Calculated properties

Calculations on the neutral Li interstitial (Li_i) in Na2NiAlF7 (space group Imma, orthorhombic) (44-atom cell) with PBE+U (remark: doubtful: the moment doesn't fit the electron count, so bands are partly filled on this k-mesh) yield a net μ_spin per cell of 7.108 μB and a maximum local spin moment of 1.655 μB.

Calculations on a neutral Al vacancy (VAl) (site 5 of 5) in GaAl5N6 (space group P3m1, trigonal) (48-atom cell) with PBEsol (remark: doubtful: the moment doesn't fit the electron count, so bands are partly filled on this k-mesh) yield a net μ_spin per cell of 1.626 μB and a maximum local spin moment of 0.319 μB.

With PBE, we obtain for a Ge dopant on a P site (GeP) (site 1 of 3) in Al4P3Sb (space group R3m, rhombohedral) (1 in 12) (remark: doubtful) a net μ_spin per cell of 0.015 μB and a maximum local spin moment of 0.001 μB.

Calculations on a neutral As vacancy (site 6 of 7) in Ga4Al3As7 (space group R3m) (56-atom cell) with LDA (remark: doubtful: the moment doesn't fit the electron count, so bands are partly filled on this k-mesh) yield a net μ_spin per cell of 0.571 μB and a maximum local spin moment of 0.119 μB.

Calculations on Te substituting for Br in HgBrI (space group P-4m2) (12.5% Te) with LDA (remark: doubtful: the moment doesn't fit the electron count, so bands are partly filled on this k-mesh) yield a net μ_spin per cell of 0.622 μB and a maximum local spin moment of 0.181 μB.

With rSCAN, we obtain for a neutral Al vacancy (VAl) (site 1 of 5) in InAl5P6 (space group P3m1, trigonal) (48-atom cell) (remark: doubtful: the moment doesn't fit the electron count, so bands are partly filled on this k-mesh) a net μ_spin per cell of 1.444 μB and a maximum local spin moment of 0.190 μB.

Calculations on a neutral Al vacancy (6-fold site) in YSc2Al3N6 (space group Cm) (24-atom cell) with revPBE yield a net μ_spin per cell of 0.999 μB and a maximum local spin moment of 0.287 μB.

Calculations on a neutral Sb vacancy (VSb) in Li6SbAs (space group R-3m, rhombohedral) (32-atom cell) with LDA (remark: doubtful: the moment doesn't fit the electron count, so bands are partly filled on this k-mesh) yield a net μ_spin per cell of 0.777 μB and a maximum local spin moment of 0.019 μB.

With PBEsol, we obtain for a Cu dopant on a Ni site (CuNi) in nickel(II) oxide (space group R-3m, rhombohedral) (1 in 14) a net μ_spin per cell of 1 μB and a maximum local spin moment of 1.258 μB.

With PBEsol, we obtain for a Ga dopant on a Cd site (GaCd) in cadmium chromium selenide (space group I41/amd, tetragonal) (1 in 4) (remark: doubtful: the moment doesn't fit the electron count, so bands are partly filled on this k-mesh) a net μ_spin per cell of 23.89 μB and a maximum local spin moment of 2.967 μB.

With PBE, we obtain for neutral Zn on the In site (ZnIn) in ScZnInO4 (space group R3m, rhombohedral) (28-atom cell) a net μ_spin per cell of 0.975 μB and a maximum local spin moment of 0.131 μB.

With r2SCAN+D3(BJ), we obtain for O substituting for Cl in BeCl2 (space group C2/c) (1 in 20) a net μ_spin per cell of 1 μB and a maximum local spin moment of 0.689 μB.

With PBE, we obtain for a Ge dopant on an As site (GeAs) (site 2 of 4) in GaAl4PAs4 (space group R3m, rhombohedral) (1 in 16) (remark: doubtful: the moment doesn't fit the electron count, so bands are partly filled on this k-mesh) a net μ_spin per cell of 0.556 μB and a maximum local spin moment of 0.073 μB.

With LDA, we obtain for a Be dopant on an Al site (BeAl) (site 2 of 2) in Ga4Al2SbAs5 (space group P3m1, trigonal) (12.5% Be) (remark: doubtful) a net μ_spin per cell of 0.000 μB and a maximum local spin moment of 0.000 μB.

Calculations on a neutral Zn vacancy (VZn) (site 2 of 2) in Mg3CdZn2O6 (space group P3m1, trigonal) (36-atom cell) with PBE (remark: doubtful: the moment doesn't fit the electron count, so bands are partly filled on this k-mesh) yield a net μ_spin per cell of 1.518 μB and a maximum local spin moment of 0.285 μB.

With PBEsol, we obtain for a Mn dopant on a Cd site (MnCd) in Cd2SSe (space group P-4m2, tetragonal) (25% Mn) a net μ_spin per cell of 5 μB and a maximum local spin moment of 3.989 μB.

With PW91, we obtain for Pt substituting for Cr in NaCrSe2 (space group R-3m) (25% Pt) (remark: doubtful: the moment doesn't fit the electron count, so bands are partly filled on this k-mesh) a net μ_spin per cell of 8.401 μB and a maximum local spin moment of 2.803 μB.

With PBE, we obtain for Fe substituting for Mo in WMoSe4 (space group P-6m2) (under -1.6% of biaxial strain in the (0001) plane, 1 in 4) a net μ_spin per cell of 2 μB and a maximum local spin moment of 2.082 μB.

With r2SCAN, we obtain for CoRu7Ge4Si4 (space group P1) (far pair) (remark: doubtful: the moment doesn't fit the electron count, so bands are partly filled on this k-mesh) a net μ_spin per cell of 2.745 μB and a maximum local spin moment of 1.308 μB.

With PBE+D3(BJ), we obtain for a neutral Mg-on-I antisite in CdI2-type MgI2 (space group P-3m1) (27-atom cell) (remark: doubtful) a net μ_spin per cell of 0.499 μB and a maximum local spin moment of 0.017 μB.

Calculations on a neutral As interstitial in CuAu-ordered InAlAs2 (space group P-4m2) (32-atom cell) with PBEsol (remark: doubtful: the moment doesn't fit the electron count, so bands are partly filled on this k-mesh) yield a net μ_spin per cell of 0.850 μB and a maximum local spin moment of 0.121 μB.

Calculations on In substituting for Cd in CdAl2O4 (space group I41/amd) (1 in 4) with HSE06 (remark: doubtful) yield a net μ_spin per cell of 0.499 μB and a maximum local spin moment of 0.144 μB.

With r2SCAN, we obtain for a Cl dopant on an O site (ClO) in manganese monoxide (space group R-3m, rhombohedral) (1 in 14) (remark: doubtful) a net μ_spin per cell of 0.001 μB and a maximum local spin moment of 4.183 μB.

With PBEsol, we obtain for a neutral Ti vacancy (VTi) in tausonite (STO) (35-atom cell) a net μ_spin per cell of 3.998 μB and a maximum local spin moment of 0.291 μB.

Calculations on a neutral Zn vacancy (VZn) in wurtzite zinc(II) selenide (36-atom cell) with PBE+D3 (remark: doubtful) yield a net μ_spin per cell of 0.465 μB and a maximum local spin moment of 0.086 μB.

Calculations on a neutral Sn vacancy (VSn) in KSnP (space group P63mc, hexagonal) (24-atom cell) with LDA (remark: doubtful: the moment doesn't fit the electron count, so bands are partly filled on this k-mesh) yield a net μ_spin per cell of 0.696 μB and a maximum local spin moment of 0.093 μB.

Calculations on a Te dopant on an I site (TeI) in a sheet of MgBrI (1 in 12) with revPBE+D3(BJ) yield a net μ_spin per cell of 1 μB and a maximum local spin moment of 0.543 μB.

Calculations on a neutral Ge vacancy (VGe) (site 5 of 6) in SnSi5Ge6 (space group Pm, monoclinic) (24-atom cell) with PBE (remark: doubtful) yield a net μ_spin per cell of 0.355 μB and a maximum local spin moment of 0.026 μB.

Calculations on a neutral Nb vacancy in YNbO4 (space group P21) (24-atom cell) with PBE yield a net μ_spin per cell of 1 μB and a maximum local spin moment of 0.534 μB.

With PBE, we obtain for Zr substituting for Y in Y2CaSe4 (space group I41/amd) (1 in 8) (remark: doubtful: the moment doesn't fit the electron count, so bands are partly filled on this k-mesh) a net μ_spin per cell of 0.778 μB and a maximum local spin moment of 0.384 μB.

With PBE, we obtain for an In dopant on a Si site (InSi) (6-fold site) in Ge2SiN4 (space group R3m, rhombohedral) (1 in 4) (remark: doubtful: the moment doesn't fit the electron count, so bands are partly filled on this k-mesh) a net μ_spin per cell of 0.553 μB and a maximum local spin moment of 0.032 μB.

With PBEsol, we obtain for an In dopant on a Ge site (InGe) (site 6 of 8) in Ge2Si (space group P3m1, trigonal) (12.5% In) (remark: doubtful) a net μ_spin per cell of 0.095 μB and a maximum local spin moment of 0.023 μB.